orthorhombic Cs3KS2 [Imm2] by r2SCAN -> formation enthalpy -1.08 eV per atom
Li2Si2O5 [C2] by r2SCAN -> formation enthalpy -2.74 eV per atom; vs experiment: Li2Si2O5 (phase not stated): formation enthalpy = -586.8 kcal/mol (single crystal, 298 K)
cubic cesium nickel chloride [Pm-3m] by PBE -> formation enthalpy -1.16 eV per atom
monoclinic MnSiO4 [C2/m] by r2SCAN+U -> formation enthalpy -2.35 eV per atom